hybrid DFT (HSE06) predicts that CaAuZn2Sn (I4mm, #107) has a density of states within about 0.2 eV of the Fermi energy of 0.358 states/eV per atom.

DFT (LDA) gives L12 FePd3 a density of states within about 0.2 eV of the Fermi energy of 1.134 states/eV per atom, a spin polarisation of the electronic states near the Fermi level of -55.69 % and a maximum local spin moment of 3.121 μ_B. As measured, it has an ordered moment of 3 μB (for Fe, atomically ordered, neutron diffraction).

r²SCAN+rVV10 predicts that Ca2FeO2F2 (I4/mmm, #139) has a density of states within about 0.2 eV of the Fermi energy of 0.175 states/eV per atom, a spin polarisation of the electronic states near the Fermi level of -68.55 % and a maximum local spin moment of 3.183 μ_B.

r²SCAN+SOC predicts that BaPtZn2Sn (I4mm, #107) has a density of states within about 0.2 eV of the Fermi energy of 0.429 states/eV per atom.

BLYP predicts that CoRhF6 (R-3, #148) has a density of states within about 0.2 eV of the Fermi energy of 0.664 states/eV per atom, a spin polarisation of the electronic states near the Fermi level of -88.93 % and a maximum local spin moment of 2.869 μ_B.

DFT-PBEsol predicts that ZrHfAg (P4/nmm, #129) (keeping the ZrTaAg lattice) has a density of states within about 0.2 eV of the Fermi energy of 1.178 states/eV per atom, an orientationally averaged unscreened plasma frequency of 4.616 eV, a Drude plasma frequency for light polarized in the basal plane of 5.146 eV, a Drude ħω_p (c-axis component) of 3.311 eV, a ρ × λ (directional average) of 8.552 10⁻¹⁶ Ω m² and a resistivity–mean free path product in the basal plane of 6.708 10⁻¹⁶ Ω m².

hybrid DFT (HSE06) predicts that Mg3RhAg2 (P4/mmm, #123) has a density of states within about 0.2 eV of the Fermi energy of 0.226 states/eV per atom.

WC gives GaSH (P-6m2, #187) a density of states within about 0.2 eV of the Fermi energy of 0.319 states/eV per atom and an average Fermi velocity of 6.928 10⁵ m/s.

vdW-DF-C09 predicts that Ca2AuZn3 (R-3m, #166) has a density of states within about 0.2 eV of the Fermi energy of 0.512 states/eV per atom.

hybrid DFT (HSE06) predicts that BaAl2Si2 (P-3m1, #164) has a density of states within about 0.2 eV of the Fermi energy of 0.066 states/eV per atom.

PBEsol+SOC gives TiAlH6 (R-3, #148) (keeping the CrAlH6 lattice) a density of states within about 0.2 eV of the Fermi energy of 0.397 states/eV per atom, a maximum local spin moment of 0.826 μ_B and a largest absolute orbital contribution to an atom's magnetic moment of 0.023 μ_B.

TM gives ordered Ti0.5Zr0.5TaSi (I4mm, #107) a density of states within about 0.2 eV of the Fermi energy of 0.493 states/eV per atom.

DFT-PBEsol gives NbRuIrCo (Pmmm, #47) (under 1.5 GPa pressure) a density of states within about 0.2 eV of the Fermi energy of 0.835 states/eV per atom and an average Fermi velocity of 4.148 10⁵ m/s.

HISS predicts that Zr2TaNbGe2 (Immm) (+3% biaxial strain in the (001) plane, other dimensions held) has a density of states within about 0.2 eV of the Fermi energy of 0.351 states/eV per atom, a total energy per atom referenced to zero strain of 38.38 meV atom⁻¹ and an average in-plane normal stress (+ tensile, − compressive) of 10.32 GPa.

hybrid DFT (HSE06) predicts that Y3AgZn2 (P-3m1) has a density of states within about 0.2 eV of the Fermi energy of 0.655 states/eV per atom.

DFT-PBEsol gives SrNiGe (P4/nmm) a density of states within about 0.2 eV of the Fermi energy of 0.791 states/eV per atom, a G_H of 22.46 GPa, a VRH-averaged elastic modulus E of 55.78 GPa, an elastic constant C11 of 117.5 GPa, an elastic constant C12 of 18.90 GPa and an elastic constant C13 of 29.39 GPa.

vdW-DF-cx gives AgZn2GaO4 (I-42m, #121) a density of states within about 0.2 eV of the Fermi energy of 0.168 states/eV per atom.

LDA (VWN) predicts that TiRu6Rh (Fm-3m, #225) has a density of states within about 0.2 eV of the Fermi energy of 1.001 states/eV per atom.

hybrid DFT (HSE06) predicts that YZrAg4 (Cmmm, #65) has a density of states within about 0.2 eV of the Fermi energy of 0.282 states/eV per atom.

SOGGA predicts that CaAg4P2 (Cmmm, #65) (under 2.5 GPa pressure) has a density of states within about 0.2 eV of the Fermi energy of 0.239 states/eV per atom.

PBEsol+SOC predicts that LiAg (Fd-3m, #227) has a density of states within about 0.2 eV of the Fermi energy of 0.336 states/eV per atom.

DFT (LDA) predicts that Ti3Co2In3 (P-62m, #189) (keeping the Zr3Co2In3 lattice) has a density of states within about 0.2 eV of the Fermi energy of 0.741 states/eV per atom.

hybrid DFT (HSE06) gives OsPt5 (Cmmm) a density of states within about 0.2 eV of the Fermi energy of 0.985 states/eV per atom.

r²SCAN+rVV10 predicts that LaAuAl3 (I4mm, #107) has a density of states within about 0.2 eV of the Fermi energy of 0.236 states/eV per atom.

SCAN predicts that HfTiW (Imma, #74) has a density of states within about 0.2 eV of the Fermi energy of 1.537 states/eV per atom.

LDA+SOC gives Mn2B (I4/mcm) (on the lattice of Co2B) a density of states within about 0.2 eV of the Fermi energy of 1.020 states/eV per atom.

rVV10 gives Pd5SnSe2 (I4/mmm, #139) ((001) plane strained biaxially by +3%) a density of states within about 0.2 eV of the Fermi energy of 0.557 states/eV per atom and an average in-plane normal stress (+ tensile, − compressive) of 2.395 GPa.

hybrid DFT (HSE06) predicts that Ca4SnAs (P4/mmm, #123) has a density of states within about 0.2 eV of the Fermi energy of 0.368 states/eV per atom.

hybrid DFT (HSE06) predicts that LaNiCuSi (P-6m2, #187) has a density of states within about 0.2 eV of the Fermi energy of 0.554 states/eV per atom.

LAK gives ordered TaTiGe0.5Si0.5 (P4mm, #99) (keeping the Ta2V2GeSi lattice) a density of states within about 0.2 eV of the Fermi energy of 0.537 states/eV per atom.

revTPSS gives TaCo2B2 (I4/mmm, #139) (-2.25% biaxial (110) strain at constant perpendicular cell length) a density of states within about 0.2 eV of the Fermi energy of 0.500 states/eV per atom.

hybrid DFT (HSE06) gives HfPt2 (Cmcm, #63) a density of states within about 0.2 eV of the Fermi energy of 0.455 states/eV per atom.